| Crystal | Symmetry | Case | Method | Result |
|---|---|---|---|---|
| tetragonal CuRh2 | I4/mmm, no. 139 | - | DFT (r2SCAN) | ρ 11.36 g/cm^3; avg. NN distance rNN 2.630 Å; lattice constant a 2.683 Å; c-axis lattice parameter 10.94 Å; mean distance between the copper site and the 12 closest atoms 2.648 Å |
| cubic HfK2O6Te | Fm-3m, no. 225 | uniaxial [001] strain of +1.2% | DFT (r2SCAN) | ρ 6.160 g/cm^3; avg. NN distance rNN 2.124 Å; d_min(O–first shell) 1.925 Å; largest O–ligand distance in the first coordination shell 2.108 Å; mean lateral strain ε_lat -0.177 % |
| cubic CdCl6K2Sr | Fm-3m, no. 225 | - | DFT (r2SCAN) | ρ 2.580 g/cm^3; avg. NN distance rNN 2.865 Å; lattice constant a 10.81 Å; mean distance between the potassium site and the 12 closest atoms 3.824 Å |
| orthorhombic BaO6SrZr2 | Imm2, no. 44 | - | hybrid DFT (HSE06) | ρ 5.852 g/cm^3; avg. NN distance rNN 2.198 Å; lattice constant a 5.875 Å; cell parameter along the b axis 8.266 Å; c-axis lattice parameter 5.883 Å; mean distance between the zirconium site and the 6 closest atoms 2.096 Å |